DFT results

- chalcopyrite zinc tin phosphide (I-42d, No. 122): DD-RSH-CAM with spin-orbit coupling calculated energy by which the lowest direct gap exceeds the band gap with the DD-RSH-CAM functional 0.00 eV
- rhombohedral Cs2HBr (R-3m, No. 166): DD-RSH-CAM with spin-orbit coupling calculated energy by which the lowest direct gap exceeds the band gap with the DD-RSH-CAM functional 0.14 eV
- hexagonal sodium phosphide: DD-RSH-CAM calculated energy by which the lowest direct gap exceeds the band gap with the DD-RSH-CAM functional 0.00 eV
- trigonal Sr6N3ICl2 (P-3m1, No. 164): DD-RSH-CAM with spin-orbit coupling calculated energy by which the lowest direct gap exceeds the band gap with the DD-RSH-CAM functional 0.08 eV
- BN (P63/mmc): DD-RSH-CAM calculated energy by which the lowest direct gap exceeds the band gap with the DD-RSH-CAM functional 0.55 eV
- cubic Mg3Zn3N4 (I213, No. 199): DD-RSH-CAM with spin-orbit coupling calculated energy by which the lowest direct gap exceeds the band gap with the DD-RSH-CAM functional 0.00 eV
- orthorhombic RbSrBr3 (Cmcm, No. 63): DD-RSH-CAM with spin-orbit coupling calculated energy by which the lowest direct gap exceeds the band gap with the DD-RSH-CAM functional 0.00 eV
- monoclinic Ag2In2GeS6 (Cc, No. 9): DD-RSH-CAM with spin-orbit coupling calculated energy by which the lowest direct gap exceeds the band gap with the DD-RSH-CAM functional 0.00 eV